- Hf2Se3 (Cc): r²SCAN elastic constant (C11) 136 GPa, elastic constant (C12) 41.9 GPa, elastic constant (C13) 52.7 GPa, elastic constant (C22) 130 GPa, elastic constant (C23) 50.1 GPa, elastic constant (C33) 117 GPa